At the PBEsol on HSE06 geometries level, interstitial Sc (Sc_{i}) in Si-I (charge 0, spin 3/2, about Td symmetry, nucleus: Sc with 10 Si at 2.50 to 2.79 Å, part of the defect and with the most spin) (remark: not checked against measurements; the ground state is unsure; sensitive to the k-mesh) shows a nuclear quadrupole coupling constant of ⁴⁵Sc of 0.00 MHz.
At the r2SCAN on HSE06 geometries level, Sc on In's site in bixbyite In2O3 (Ia-3) (charge +1, spin 1/2, on the In site with 6 O at a mean 2.19 Å, about C1 symmetry, nucleus: Sc with 6 O at 2.06 to 2.21 Å, part of the defect, 2.19 Å from the atom with the most spin) (remark: not checked against measurements) shows a nuclear quadrupole coupling constant of ⁴⁵Sc of -20.2 MHz.